Computed values

La2ScInN [P4/mmm] | r²SCAN (remark: doubtful: the cell and its end members may not have kept one structure) | energy of mixing from Sc3InN and La3InN in the Pm-3m structure: 96.53 meV/atom